Calculated properties

According to DFT (r2SCAN), thorutite (thorium titanate) (+3% uniaxial strain parallel to [001]) has a longest distance from Th to its first shell of neighbours of 2.405 Å and a mean transverse strain of -0.657 %.
At the DFT (r2SCAN) level, B6Cr2Th (Immm, no. 71) (-2% uniaxial strain parallel to [001]) shows a longest distance from Th to its first shell of neighbours of 3.531 Å and a mean transverse strain of 0.419 %.